DFT results

[DFT (r2SCAN)] tetragonal Ir5FeLu2B2 (space group P4/mbm), (101) face: work function = 3.7 eV
[DFT (r2SCAN)] orthorhombic BeNiW (space group Imma), (103) face, NSP calculation: work function = 4.6 eV
[r2SCAN+rVV10] L21 GaTaRu2, (100) face: work function = 3.7 eV
[DFT (PBEsol)] α-ZrSi, (211) face: work function = 3.8 eV
[r2SCAN+rVV10] triclinic ZnMgCuTe3 (space group P-1), (001) face: work function = 6.5 eV
[r2SCAN+rVV10] orthorhombic IrGd3 (space group Pnma), (021) face: work function = 3.2 eV
[r2SCAN+rVV10] hexagonal NaRb2 (space group P63/mmc), (10-11) face: work function = 2.2 eV
[DFT (r2SCAN)] tetragonal Pt2Cr (space group I4/mmm), (001) face: work function = 5.0 eV
[DFT (r2SCAN)] tetragonal MgBaSb (space group P4/nmm), (113) face: work function = 2.2 eV
[DFT (PBEsol)] monoclinic Mo3Mg2Li2O8 (space group Cm), (010) face: work function = 3.7 eV
[DFT (r2SCAN)] tetragonal NbCu5Sm2Ba4O14 (space group P4/mbm), (101) face: work function = 4.2 eV
[DFT (r2SCAN)] SmZr2N3 (space group P-3m1), (10-12) surface: work function = 1.9 eV